Computed values

| formula | case | method | result |
|---|---|---|---|
| Cu(P(CH3)3) adsorbed on Al-terminated θ-CuAl2(001) | - | rev-vdW-DF2 | shortest bond from adsorbate Cu to surface Cu 2.34 Å; shortest bond from adsorbate Cu to surface Al 2.54 Å; Cu-P bond length within the adsorbate 2.19 Å; C-P bond length within the adsorbate 1.83 Å |
| Cu(vtms) adsorbed on Cu(111) | vtms: vinyltrimethylsilane, SiC5H12 | rev-vdW-DF2 | shortest bond from adsorbate Cu to surface Cu 2.42 Å; longest Cu-C bond length within the adsorbate 2.08 Å; C-C bond length within the adsorbate 1.38 Å; longest C-Si bond length within the adsorbate 1.89 Å |